Calculated properties

| crystal | symmetry | system | functional | remark | result |
|---|---|---|---|---|---|
| α-cristobalite SiO2(101) with 4.9 single silanols per nm² | - | band of the Hf-O stretch of OH bonded to Hf (one mode per cell) at the reacting site before the step Hf-O-H* + Zr(NMe2)4 → Hf-O-Zr(NMe2)3* + HNMe2 (earlier: HfCl4 binds at O-H and loses Cl as HCl, then H2O replaces the grafted group's Cl with OH, releasing HCl (three times)), 1.6 nm² cell | GGA-PBEsol | such values missed their lab check in r2SCAN+rVV10; less sure, as it couples to atoms that were held | wave number (harmonic) 700 1/cm |
| bare Ir(111) | - | band of the bend of CH bonded to two C and Pt (the 3rd highest in wavenumber of 4 such; one mode per cell) at the reacting site after the step Pt(MeCp)Me3 → C9H15Pt* + H* (Pt(MeCp)Me3 dissociates at a C-H bond of the ring's methyl), 1.0 nm² cell | r²SCAN+rVV10 | such values missed their lab check in r2SCAN+rVV10; the product may have lower forms | wave number (harmonic) 891 1/cm; vibrational wavenumber in the harmonic approximation with hydrogen exchanged for deuterium 666 1/cm |
| β-Si3N4(0001) with 6.0 NH2/nm² and 6.0 NH/nm² | - | band of the scissor of NH2 bonded to Si (2 modes per cell) at the reacting site after the step N-H* + RuCp2 → N-Ru(C5H5)* + CpH, 1.5 nm² surface cell | GGA-PBEsol | such values missed their lab check in r2SCAN+rVV10; the product may have lower forms | harmonic freq. (intensity-weighted avg.) 1406 1/cm |
| sapphire (Al2O3) | - | O_i–O_i complex, charge +2, C1 symmetry, local vibrational mode: the 2nd highest of 2, mainly a stretch of O-O | RPBE at r²SCAN's lattice | its lab check passed, but had no case like this | wave number within the harmonic approximation 1105 1/cm |
| wurtzite AlN | P63mc | N_i–N_i complex, charge -1, C1 symmetry, local vibrational mode: the highest of 3 found about its light atoms, mainly a stretch of N-N | PBEsol at r²SCAN's lattice | the defect has a further local mode, which wasn't calculated | wave number within the harmonic approximation 1275 1/cm |
| zircon-type ZrSiO4 | - | La_Zr–H_i complex, charge 0, C1 symmetry, local vibrational mode: the highest of 4, mainly a stretch of O-H | HSE06 at r²SCAN's lattice | rough, as the stretch pulls hard on its neighbours | harmonic vibrational frequency (96-site supercell, single k-point) 3264 1/cm |
| 3C-SiC | F-43m | point defect C_i, 3C polytype, charge +1, D2 but nearly D2d symmetry, local vibrational mode: the only one, mainly a stretch of C-C | PBEsol at r²SCAN's lattice | - | wave number within the harmonic approximation 1562 1/cm |
| otherwise clean Si(001)-2×1 | - | band of the Sn-H stretch of SnH bonded to three Si (one mode per cell) at the reacting site before the step H* + H* → H2(g) (at the two atoms of one dimer (Si-H and Sn-H)), 2.4 nm² cell | r²SCAN+rVV10 | - | wave number (harmonic) 1877 1/cm; band position with Morse anharmonic correction 1808 1/cm; vibrational wavenumber in the harmonic approximation with hydrogen exchanged for deuterium 1333 1/cm |
| wurtzite GaN | P63mc | Mn_Ga–S_N complex, charge 0, Cs symmetry, local vibrational mode: the 2nd highest of 3, in a phonon gap | RPBE at r²SCAN's lattice | its lab check passed, but had no case like this | wave number within the harmonic approximation 403 1/cm |
| polar orthorhombic HfO2 | Pca21 | C_O–Mg_Hf complex, charge -1, at a 3-fold site of O, C1 symmetry, local vibrational mode: the only one, mainly a stretch of O-C | HSE06 at r²SCAN's lattice | its lab check passed, but had no case like this | wave number within the harmonic approximation 1010 1/cm |
| clean (0001) surface of ruthenium | - | band of the antisymmetric W-F stretch of F bonded to W (one mode per cell) at the reacting site before the step WF4* → WF3* + F* (earlier: WF6 dissociates at its bond to F, then the fragment gives F to the face), 1.0 nm² surface cell | rev-vdW-DF2 | such values missed their lab check in r2SCAN+rVV10 | wave number (harmonic) 648 1/cm |
| a-InGaZnO4 with 6.9 surface OH sites per nm² | - | band of the skeletal bend at C bonded to three C and N (mixed with the rock of CH3 bonded to C; the highest in wavenumber of 3 such; one mode per cell) at the reacting site before the step O-H* + O-SiH2(NHtBu)* → (O)2SiH2* + tBuNH2 (earlier: SiH2(NHtBu)2 binds at O-H and loses NHtBu as tBuNH2), 1.2 nm² surface cell | rev-vdW-DF2 | such values missed their lab check in r2SCAN+rVV10; one small patch, and a learned potential made the glass | wave number (harmonic) 446 1/cm |
| bare Mo(110) | - | band of the bend of CH bonded to two C and Ru (mixed with the C-C stretch of CH bonded to two C and Ru; the highest in wavenumber of 6 such; 2 modes per cell) at the reacting site after the step RuCp2 → Ru(C5H5)* + C5H5*, 1.1 nm² cell | rev-vdW-DF2 | such values missed their lab check in r2SCAN+rVV10; the product may have lower forms | harmonic freq. (intensity-weighted avg.) 1407 1/cm |
| clean (111) surface of aluminum | - | band of the C-C stretch of CH bonded to two C (mixed with the bend of CH bonded to two C; the 3rd highest in wavenumber of 4 such; one mode per cell) at the reacting site after the step RuCp2 → Ru(C5H5)* + C5H5*, 1.1 nm² surface cell | GGA-PBEsol | such values missed their lab check in r2SCAN+rVV10; the product may have lower forms | wave number (harmonic) 1113 1/cm |